Simulation summary

orthorhombic Cu$_{6}$AlPb [Pmm2]
functional: PET-OMAD-S (machine-learned potential)
enthalpy of formation: 0.02 eV per atom

orthorhombic ReMo$_{3}$Se$_{8}$ [Imm2]
functional: LDA
remark: doubtful: it includes the strain energy of another functional's geometry
enthalpy of formation: -0.57 eV per atom

orthorhombic TiMo$_{2}$TaTe$_{8}$ [Pmm2]
functional: LDA
remark: doubtful: it includes the strain energy of another functional's geometry
enthalpy of formation: -0.36 eV per atom

monoclinic Cr$_{2}$WMoN$_{4}$ [Cm]
functional: PET-OMat-S (machine-learned potential)
enthalpy of formation: -0.46 eV per atom

trigonal NiCuAl [P3m1]
functional: PBE
enthalpy of formation: -0.15 eV per atom

rhombohedral Fe$_{4}$Pd [R$\bar{3}$m]
functional: PBEsol
remark: doubtful: it includes the strain energy of another functional's geometry
enthalpy of formation: 0.09 eV per atom

In2GaSb3 [P3m1]
functional: LDA
remark: doubtful: it includes the strain energy of another functional's geometry
enthalpy of formation: -0.08 eV per atom

Sr2HfSnO6 [P4/mmm]
functional: TPSS
remark: doubtful: it includes the strain energy of another functional's geometry
enthalpy of formation: -2.88 eV per atom